Simulation summary

Within r2SCAN+rVV10, one Xe atom in a-SiO₂ (TS geometry at one supercell's bottleneck, ringed by 8 Si and 8 O atoms and centred 2.06 Å from the nearest atom of the empty host, with a closest Xe–O contact of 2.79 Å) (remark: a learned potential made the glass) is found to have a Bader atomic charge Q(Xe) of 0.06 e, a largest single-atom displacement of the glass network of 0.83 Å and a glass strain energy of 1.34 eV.
Within r2SCAN+rVV10, one Xe atom in hydrogenated amorphous silicon nitride (a-SiN:H, 20 at.% H, Si₄₄N₆₂H₂₆ supercell) (lowest-energy interstitial site of one cell, centre 3.12 Å from the nearest pristine host atom, shortest contact with the host Xe···H 3.12 Å, static configuration) (remark: the glass is a bond-switching model) is found to have a Bader atomic charge Q(Xe) of 0.01 e, a largest single-atom displacement of the glass network of 0.71 Å and a glass strain energy of -0.01 eV.